Simulation summary

| Crystal | Symmetry | System | lab value | Method | E_vac − E_CBM [eV] |
|---|---|---|---|---|---|
| CuSeO4·5H2O | P-1, No. 2 | (01-1) facet, O (out of O2H) termination above H, OH, OH (out of O2H) and OH, from the bulk band edges | - | HSE06 | 3.7 |
| K2Fe(SO4)2·6H2O Tutton salt | - | (10-2) facet, half a plane of H termination above half a plane of H and H, from the bulk band edges | - | r2SCAN+U | 0.9 |
| β-Mo2BaTeO9 | - | (001) facet, O termination above Te, from the bulk band edges | - | r²SCAN | 5.0 |
| Na3GeTe3 | P21/c, No. 14 | (011) facet, Na termination above Na, from the bulk band edges | - | r2SCAN+rVV10 | 2.6 |
| rhombohedral Sb2Se3 | R-3m, No. 166 | (01-111) facet, Se (out of SbSe) termination above Sb (out of SbSe) and Se, from the bulk band edges | Sb2Se3 (Pnma): electron affinity 4.15 eV | r2SCAN+rVV10 | 4.5 |
| Ba5P4 | Cmce | (100) surface, ending in P over 2 Ba, from the bulk band edges | - | r2SCAN+rVV10 | 3.1 |
| BeZn3Te4 | I-42m, No. 121 | (102) facet, Te termination above Zn3BeTe2, from the bulk band edges | - | HSE06 | 2.9 |
| Si2SeS3 | Cm, No. 8 | (40-1) facet, S termination above Se, from the bulk band edges | - | HSE06 | 3.1 |
| CaAsO3 | P-1, No. 2 | (001) facet, O (out of AsO2) termination above AsO (out of AsO2) and As, from the bulk band edges | - | r²SCAN | 3.5 |
| BaCoSe2O6 | Pnma, No. 62 | (101) facet, Ba termination above 2 O, from the bulk band edges | - | HSE06 | 1.5 |
| Si2TeSe3 | Cm, No. 8 | (40-1) facet, Se termination above Te, from the bulk band edges | - | HSE06 | 3.8 |
| CrF3 | R-3c, No. 167 | (01-12) facet, half a plane of F termination above F and Cr, from the bulk band edges | - | r2SCAN+U | 5.8 |